Calculated properties

Nb3MoCo12 (P4/mmm) by revPBE -> density of states within about 0.4 eV of the Fermi level 1.000 states/eV per atom
ordered HfTa₀.₅Nb₀.₅C₂ (Imma, no. 74), Imma order with 62% unlike pairs by WC -> density of states within about 0.4 eV of the Fermi level 0.279 states/eV per atom
zeta-Fe2N-type W₂C, +2.4% uniaxial strain along [001] by GGA-PBEsol -> density of states within about 0.4 eV of the Fermi level 0.472 states/eV per atom, energy relative to the unstrained cell 8.847 meV/atom, uniaxial stress, positive in tension 9.752 GPa
Fe₃Co₁₀Pt (P3m1, no. 156) by GGA-PBEsol -> density of states within about 0.4 eV of the Fermi level 1.177 states/eV per atom, spin polarisation near the Fermi level -38.46 %, largest spin moment on one atom 2.351 μB
TaWS₂Se₂ (P3m1, no. 156) by PBE+D3(BJ) (remark: doubtful: the average over energy may be far from the value at the Fermi level itself, and can even change the other way) -> density of states within about 0.4 eV of the Fermi level 0.350 states/eV per atom
TiVSi₄ (P2/c, no. 13), +2% uniaxial strain along [100] by r²SCAN -> density of states within about 0.4 eV of the Fermi level 0.365 states/eV per atom, energy relative to the unstrained cell 3.793 meV/atom, uniaxial stress, positive in tension 4.621 GPa
Mn2HgTe3 (I-4m2), spins ferromagnetic by GGA-PBE (remark: doubtful) -> density of states within about 0.4 eV of the Fermi level 0.301 states/eV per atom, spin polarisation near the Fermi level -24.85 %
Hf2WMo3N6 (P3m1), -0.75% biaxial strain in the (0001) plane by SCAN -> density of states within about 0.4 eV of the Fermi level 0.335 states/eV per atom
SbVSe₂Te₂ (P2/m, no. 10) by GGA-PBEsol -> density of states within about 0.4 eV of the Fermi level 0.472 states/eV per atom, largest spin moment on one atom 1.076 μB
Ca2TaO4 (Cmce), on the lattice of Ca2RuO4 by optB88-vdW -> density of states within about 0.4 eV of the Fermi level 0.326 states/eV per atom
TaCo3 (R-3m), +2.4% biaxial strain in the (0001) plane, other dimensions held by GGA-PBEsol -> density of states within about 0.4 eV of the Fermi level 1.166 states/eV per atom, energy relative to the unstrained cell 25.10 meV/atom, mean in-plane stress, positive in tension 13.77 GPa
SnGeSi4 (Cm), +0.8% uniaxial strain along [100] by GGA-PBEsol -> density of states within about 0.4 eV of the Fermi level 0.048 states/eV per atom